Calculated properties

non-crystalline InGaZnO4 formed by cooling at 270 kelvin per picosecond, Zn atom (bonded to 5 O; 3.86 Å from the defect) at an O vacancy (charge +2; the missing O was bonded to 2 In and 1 Zn; nearest metals Zn at 2.0 Å, In at 2.0 Å, In at 2.6 Å, Ga at 3.1 Å and Ga at 3.2 Å) / r2SCAN (remark: such values missed their lab check; a learned potential made the glass) / quadrupole coupling C_Q of ⁶⁷Zn 30.7 MHz / field-gradient asymmetry η 0.77